According to ωB97M-V//ωB97X-D3(BJ), the gas-phase fragmentation of SiF(NH₂)⁺ to F⁺ and neutral Si(NH₂) (remark: not checked against measurements) has a ΔE_diss(0 K) of 14.45 eV. According to ωB97M-V//ωB97X-D3(BJ), the gas-phase reaction ClO₃F⁻ → ClO₃ + F⁻ (remark: not checked against measurements) has a ΔE_diss(0 K) of 2.08 eV. According to ωB97M-V//ωB97X-D3(BJ), the gas-phase dissociation MoCpMe2⁻ → MoMe2 + Cp⁻ (remark: not checked against measurements; a ground state's spin is unsure) has a ΔE_diss(0 K) of 2.43 eV. According to ωB97M-V//ωB97X-D3(BJ), the gas-phase reaction RuO₂H⁻ → RuO₂ + H⁻ (remark: not checked against measurements) has a ΔE_diss(0 K) of 4.65 eV. According to ωB97M-V//ωB97X-D3(BJ), the gas-phase dissociation RhHCl2⁺ (rearranged) → RhHCl⁺ (rearranged) + Cl (remark: not checked against measurements) has a ΔE_diss(0 K) of 1.94 eV. At the ωB97M-V//ωB97X-D3(BJ) level, the gas-phase dissociation Zr(MeCp)2⁻ → Zr(MeCp)⁻ + MeCp (remark: not checked against measurements; spin-contaminated) shows a ΔE_diss(0 K) of 4.48 eV. At the ωB97M-V//ωB97X-D3(BJ) level, the gas-phase dissociation AlCl(NMe3)⁺ → AlCl⁺ + NMe3 (remark: not checked against measurements) shows a ΔE_diss(0 K) of 2.91 eV. According to ωB97M-V//ωB97X-D3(BJ), the gas-phase dissociation Zr(OEt)3⁺ → Zr(OEt)2 + OEt⁺ (rearranged) (remark: not checked against measurements; a ground state's spin is unsure; spin-contaminated) has a ΔE_diss(0 K) of 5.62 eV. According to ωB97M-V//ωB97X-D3(BJ), removal of one neutral chlorine atom from gaseous TaCl₅(CO)⁻ to leave TaCl₄(CO)⁻ (remark: not checked against measurements) has a ΔE_diss(0 K) of 3.58 eV. At the ωB97M-V//ωB97X-D3(BJ) level, the gas-phase dissociation SiHI⁺ → SiH⁺ + I (remark: not checked against measurements) shows a ΔE_diss(0 K) of 1.91 eV. At the ωB97M-V//ωB97X-D3(BJ) level, the gas-phase fragmentation of POCl₂⁺ to Cl⁺ and neutral POCl (remark: not checked against measurements) shows a ΔE_diss(0 K) of 5.72 eV. At the ωB97M-V//ωB97X-D3(BJ) level, the gas-phase dissociation SnH2Br2⁻ → SnHBr2 + H⁻ (remark: not checked against measurements) shows a ΔE_diss(0 K) of 3.79 eV. According to ωB97M-V//ωB97X-D3(BJ), loss of O⁻ from gaseous TiO⁻ leaving a neutral Ti atom (remark: not checked against measurements; unsure, as CCSD(T) disagrees; a ground state's spin is unsure) has a ΔE_diss(0 K) of 6.25 eV. At the ωB97M-V//ωB97X-D3(BJ) level, the gas-phase dissociation [(ZnF2)2]⁺ (rearranged) → ZnF2⁺ + ZnF2 (remark: not checked against measurements) shows a ΔE_diss(0 K) of 2.27 eV. According to ωB97M-V//ωB97X-D3(BJ), the gas-phase dissociation GeCl2(NMe2)2⁻ → GeCl2(NMe2)⁻ + NMe2 (remark: not checked against measurements) has a ΔE_diss(0 K) of 0.82 eV. According to ωB97M-V//ωB97X-D3(BJ), the gas-phase unimolecular decomposition of the RuF(CO) cation to the RuF cation and neutral CO (remark: not checked against measurements; a ground state's spin is unsure) has a ΔE_diss(0 K) of 1.42 eV.